Simulation summary

When a Zn atom (bonded to 5 O; 3.23 Å from the defect) at interstitial H (charge -1; as a hydroxyl; nearest metals Zn at 2.3 Å, Zn at 2.4 Å, Ga at 2.5 Å, Ga at 2.6 Å and Zn at 2.7 Å) in amorphous InGaZnO_x (In/Ga/Zn molar ratio 2/3/1) is calculated with LAK on r2SCAN geometries (remark: such values missed their lab check; a learned potential made the glass; metals trap two of the electrons, and in HSE06 such forms are almost never as stable as charge +1), the ⁶⁷Zn C_Q is -20.1 MHz. When the reaction 1/2 S2(g) → S(surface) on ZrN(100) surface carrying 14.3 adsorbed sulfur atoms per nm², with no adsorbates beforehand (0.84 nm^2 surface supercell) is calculated with RPBE//r2SCAN+rVV10 (remark: not checked against measurements; a rebuilt layer, which a real surface needn't reach; its electronic state is in doubt; the slab may be too thin), the mean differential reaction energy over the range from zero to this coverage is -1.22 eV and the incremental reaction energy, averaged from 9.5 per nm² up to this coverage is -0.22 eV. When Pt(C2H5)F5* → Pt(C2H4)F5* + H* on Pt(111) is calculated with r2SCAN+rVV10//rev-vdW-DF2 (remark: this method puts whole depositions too far uphill), the reaction energy with each species adsorbed separately is 0.29 eV. We ran r2SCAN on a Ga atom (with a share of the trapped electrons; neighbours O at 1.90, 1.92 and 2.12 Å; nearest metal Zn at 2.34 Å; 1.74 Å from the defect) at an O vacancy (charge 0; the missing O was bonded to 1 In, 1 Ga and 2 Zn; nearest metals Ga at 1.7 Å, Zn at 2.0 Å, In at 2.4 Å, Zn at 2.5 Å and Ga at 3.2 Å) in amorphous In-Ga-Zn oxide (In:Ga:Zn = 3:2:1) (remark: not checked against measurements; a learned potential made the glass; with the core hole its sign may differ) and found that its Ga 1s XPS binding energy shift (initial-state approximation) referenced to the mean of all Ga sites in the defect-free film is -0.04 eV and its ΔE_B(Ga 1s, initial state) with respect to the same site in the defect-free cell is -0.38 eV. We ran HSE06 on r2SCAN geometries on a Ga atom (bonded to 4 O; 2.35 Å from the defect) at an O vacancy holding two H (charge 0; as two H on metals; the missing O was bonded to 4 In; nearest metals In at 2.1 Å, In at 2.2 Å, In at 2.3 Å, In at 2.4 Å and Ga at 3.2 Å) in amorphous InGaZnO_x (In/Ga/Zn molar ratio 4/1/1) (remark: such values missed their lab check; a learned potential made the glass) and found that its C_Q(⁷¹Ga) is 14.8 MHz. We ran r2SCAN molecular dynamics on a recoiling Te atom in Sb2Te3 (tetradymite structure, bonded to 3 Sb, 140-atom cell at 0 K, at r2SCAN+rVV10's lattice, kicked along [0.93 -1 0.07 0.06], 19° from pointing at a bonded neighbour, on a line that passes 1.0 Å from the Sb atom 2.8 Å ahead, one trajectory after a recoil of 18.8 eV) and found that its displacement of the primary knock-on atom from its lattice site at 7.22 fs is 0.38 angstrom, its displacement of the primary knock-on atom from its lattice site at 11.51 fs is 0.61 angstrom, its displacement of the primary knock-on atom from its lattice site at 15.92 fs is 0.83 angstrom, its displacement of the primary knock-on atom from its lattice site at 23.21 fs is 1.16 angstrom, its displacement of the primary knock-on atom from its lattice site at 36.42 fs is 1.54 angstrom and its displacement of the primary knock-on atom from its lattice site at 54.32 fs is 1.83 angstrom. We ran PBE0-D3(BJ)//ωB97X-D3(BJ) on the gas-phase dissociative electron attachment e⁻ + LaCl2(NHtBu) → LaCl(NHtBu)⁻ (rearranged) + Cl (remark: not checked against measurements) and found that its 0 K thermochemical limit for the reaction is 4.47 eV. When an O atom (bonded to 2 Si at 1.64 to 1.66 Å with an angle of 154°; 2.2 Å from the defect's centre; 0.5 Å into the amorphous SiO2 from the interface) at a regular Si-Si bond with added F (charge -1; 0.3 Å into the amorphous SiO2 from the interface) in a stack of SiO2/Si(001) stack is calculated with HSE06 ΔSCF (remark: atoms' shifts narrowly missed their lab check; one small model of the interface; the passivant doesn't stay bonded at the defect), the O 1s CLS vs. mean BE inside defect-free a-SiO2 is -1.50 eV. When an In atom (neighbours O at 2.13, 2.15, 2.17 and 2.32 Å; H at 2.22 Å; nearest metal Zn at 2.79 Å; 2.15 Å from the defect) with the most spin in its sphere at an O vacancy holding one H (charge 0; as H on metal; the missing O was bonded to 2 In and 1 Zn; nearest metals Zn at 2.0 Å, In at 2.1 Å, In at 2.6 Å, Zn at 2.8 Å and Zn at 3.0 Å) in amorphous In-Zn oxide (In:Zn = 1:5) is calculated with HSE06 on r2SCAN geometries (remark: a learned potential made the glass; it may ionize in a larger cell; this form is never the stable one in HSE06), the s-orbital spin population in the atom's PAW sphere is 0.097 electrons, the p-orbital spin population in the atom's PAW sphere is 0.064 electrons and the l = 2 spin population in the atom's PAW augmentation sphere is 0.009 electrons. When Br on O's site in bixbyite In2O3 (Ia-3) (charge +2, spin 1/2, about C1 symmetry, nucleus: In with 6 O at 2.11 to 2.27 Å, 2.27 Å from the atom with the most spin) is calculated with PBEsol on HSE06 geometries (remark: the isotropic part lacks core polarization), the ¹¹⁵In isotropic hyperfine constant is -58.7 MHz and the axial hyperfine parameter b for indium-115 (with A∥ = a + 2b) is -1.83 MHz. We ran TASK on an O vacancy with 2 added H near the a-HfO2/a-SiO2 interface (model 2) (0.3 Å from interface 1 on the amorphous HfO2 side) (remark: one site in one model; a metastable level in HSE06; includes a wider rearrangement of the stack; its depth differs with its charge; the same calculation in HSE06 missed its lab check) and found that its thermodynamic transition level ε(+2/+1) relative to the valence band maximum of amorphous HfO2 is 4.63 eV. When an O atom (bonded to Mo, and to La of the surface; one of 2 alike) of intact adsorbed MoO2Cl2 on La2O3(0001) (hexagonal phase, clean surface) (θ = 0.83 nm⁻²) is calculated with r2SCAN on r2SCAN+rVV10 geometries (remark: a little less sure, as it converged slowly), the final-state Bader charge of O, including the core-hole charge is -0.60 e and the adsorbate Bader electron gain in the core-hole state (overstates charge transfer) is 0.28. When an O atom (bonded to 3 Hf at 2.01 to 2.12 Å; 2.9 Å from the defect's centre; 3.4 Å into the monoclinic HfO2(001) from the electrode's outer plane) at N on O's site (1.7 Å into the monoclinic HfO2(001) from the electrode's outer plane) in a stack of monoclinic HfO2(001) between Ti3AlC(001) electrodes is calculated with LAK ΔSCF on r2SCAN geometries (remark: atoms' shifts narrowly missed their lab check; one small model of the interface; atoms move off their sites; the stack's own moments are left out; the shift's zero is unsure by a few tenths of an eV), the oxygen 1s core-electron binding energy relative to its average between 3 and 5.5 Å from the metal in defect-free monoclinic HfO2(001) is -0.61 eV. We ran HSE06-D3(BJ)//r2SCAN+rVV10 with a CCSD(T) cluster correction on the etch step (*N)SiF3 + H(g) → *N• + SiHF3(g) (H• breaking the last Si-N back bond, from the Si side; once the site has reacted with 2 HF) on β-Si3N4(0001) with 6.0 F and 6.0 NH per nm² (1.50 nm² cell) (remark: not checked against measurements) and found that its adsorption energy E_ads before reaction (negative = exothermic) is -0.02 eV, its energy of the separated products relative to the separated reactants is 0.96 eV, its energy of the adsorbed products relative to the separated reactants is 0.57 eV and its E_des of the gaseous product is 0.38 eV. We ran rev-vdW-DF2 on MoBr3 adsorbed on Si-terminated Mo5Si3(110) and found that its adsorption-induced change in zero-point energy is 0.03 eV, its net Bader charge of the adsorbate is -0.77 e, its ΔWF on adsorption, 1.01 nm² per adsorbate is 0.46 eV and its upper end of the adsorbate's harmonic vibrational spectrum is 262 1/cm. When a C atom (in C8H18HfO2; bonded to O and 3 C; one of 2 alike) of the adsorbed product of the step O-H* + O-Hf(OtBu)3* → (O)2Hf(OtBu)2* + tBuOH (earlier: Hf(OtBu)4 binds at O-H and loses OtBu as tBuOH) on hydroxylated m-HfO2(-111) slab with 2.3 singly coordinated and 2.3 bridge-bonded OH groups per nm² of surface (θ = 0.76 nm⁻²) is calculated with r2SCAN on r2SCAN+rVV10 geometries (remark: the product may have lower forms), the initial-state Bader charge of C (no core hole) is 0.52 e, the final-state Bader charge of C, including the core-hole charge is -0.57 e and the adsorbate Bader electron gain in the core-hole state (overstates charge transfer) is 0.17.